formula, symmetry, case, functional, remark, magnetization M [μB per atom]
neptunium iodide NpI3, P6_3/m, "(0001) surface plane, 9.1 Å film", r2SCAN, not the ground state, 1.00